DFT results

1. InBSb2 [P-4m2], +3% uniaxial strain along [001], other dimensions held: PBEsol average Fermi velocity 4.724 10⁵ m/s, energy relative to the unstrained structure 7.019 meV atom⁻¹, σ (uniaxial, tension positive) 2.938 GPa
2. MgGePBi [R3m], +1.6% uniaxial strain along [1-100]: PBE average Fermi velocity 7.355 10⁵ m/s, energy relative to the unstrained structure 1.359 meV atom⁻¹
3. HgGeNP [P-6m2], on the lattice of HgSiNP: rev-vdW-DF2 (remark: doubtful) average Fermi velocity 2.731 10⁵ m/s
4. ordered Hf₀.₅Ti₀.₅Ge [Cmmm]: optB86b-vdW (remark: doubtful) average Fermi velocity 4.019 10⁵ m/s